With HSE06, we obtain for RbSbSeO6 (P312) a calculated minimum direct band gap of 4.49 eV, a calculated energy gap including spin-orbit interaction of 4.36 eV and a calculated minimum direct band gap with spin-orbit coupling of 4.48 eV.
With HSE06, we obtain for BiScTe3 (R3m) a calculated minimum direct band gap of 1.44 eV and a calculated energy gap including spin-orbit interaction of 0.00 eV.
With HSE06, we obtain for CmH2Cl (P-3m1) a calculated minimum direct band gap of 3.03 eV and a calculated energy gap including spin-orbit interaction of 2.55 eV.
Calculations on Sr3SbP (Pnma) with HSE06 yield a calculated minimum direct band gap of 1.64 eV, a calculated energy gap including spin-orbit interaction of 1.56 eV and a calculated minimum direct band gap with spin-orbit coupling of 1.56 eV.
Calculations on CaCu2SnS4 (I-42m) with r2SCAN yield a calculated minimum direct band gap of 0.98 eV and a calculated energy gap including spin-orbit interaction of 0.98 eV.
Calculations on CaMg2SbN (P4/mmm) with HSE06 yield a calculated minimum direct band gap of 0.68 eV, a calculated energy gap including spin-orbit interaction of 0.48 eV and a calculated minimum direct band gap with spin-orbit coupling of 0.48 eV.
Calculations on CsK4CuSb2 (R-3m) with r2SCAN+rVV10 yield a calculated minimum direct band gap of 1.70 eV and a calculated energy gap including spin-orbit interaction of 1.25 eV.
With r2SCAN, we obtain for potassium superoxide (C2/c) a calculated minimum direct band gap of 1.06 eV.
With HSE06, we obtain for La5AgTe8 (I-4) a calculated minimum direct band gap of 1.59 eV, a calculated energy gap including spin-orbit interaction of 1.29 eV and a calculated minimum direct band gap with spin-orbit coupling of 1.29 eV.
With r2SCAN+U, we obtain for Ag2CrF7 (C2/c) a calculated minimum direct band gap of 0.25 eV.
Calculations on CrTiV2O10 (P-4m2) with HSE06 yield a calculated minimum direct band gap of 2.57 eV and a calculated energy gap including spin-orbit interaction of 2.56 eV.
With GW (G₀W₀@r2SCAN), we obtain for BaNiTeO6 (P312) a calculated minimum direct band gap of 2.83 eV, a QP renormalization factor Z_VBM of 0.69, a quasiparticle residue at the bottom of the conduction band of 0.70, a calculated energy gap including spin-orbit interaction of 2.79 eV and a calculated minimum direct band gap with spin-orbit coupling of 2.79 eV.
With HSE06, we obtain for C6H4AgN5 (P-1) a calculated minimum direct band gap of 4.07 eV and a calculated energy gap including spin-orbit interaction of 3.98 eV.
With HSE06, we obtain for KGaH2 (Pnma) a calculated minimum direct band gap of 2.36 eV and a calculated energy gap including spin-orbit interaction of 2.30 eV.
Calculations on NaBa2YTe4 (P2/m) with r2SCAN+rVV10 yield a calculated minimum direct band gap of 1.14 eV and a calculated energy gap including spin-orbit interaction of 0.88 eV.
With r2SCAN+rVV10, we obtain for SiH4Se (Amm2) a calculated minimum direct band gap of 3.45 eV.
With HSE06, we obtain for C7H10NO5P (P-1) a calculated minimum direct band gap of 4.67 eV and a calculated energy gap including spin-orbit interaction of 4.49 eV.
With HSE06, we obtain for Y2ZrSe5 (Cmcm) a calculated minimum direct band gap of 2.00 eV and a calculated energy gap including spin-orbit interaction of 1.81 eV.
With r2SCAN+rVV10, we obtain for C8H7N3 (P21/c) a calculated minimum direct band gap of 2.89 eV.
With HSE06, we obtain for Mg2PSe (Cmmm) a calculated minimum direct band gap of 1.96 eV and a calculated energy gap including spin-orbit interaction of 1.93 eV.
Calculations on SrMgCl4 (I41/a) with r2SCAN+rVV10 yield a calculated minimum direct band gap of 6.00 eV.
Calculations on Rb3AlAs2 (Ibam) with HSE06 yield a calculated minimum direct band gap of 1.03 eV and a calculated energy gap including spin-orbit interaction of 1.03 eV.
Calculations on Cs2K2SI2 (I4/mmm) with HSE06 yield a calculated minimum direct band gap of 2.52 eV, a calculated energy gap including spin-orbit interaction of 2.49 eV and a calculated minimum direct band gap with spin-orbit coupling of 2.49 eV.
With HSE06, we obtain for K3TlTh2S6 (C2/m) a calculated minimum direct band gap of 2.48 eV, a calculated energy gap including spin-orbit interaction of 2.15 eV and a calculated minimum direct band gap with spin-orbit coupling of 2.46 eV.